Computed values

PET-OMat-S (machine-learned potential) gives Al2GaFe5 (space group No. 123) a compression modulus of 89 GPa. GAM predicts that PbMgP2 (space group No. 122) has a calculated bandgap energy of 0.66 eV.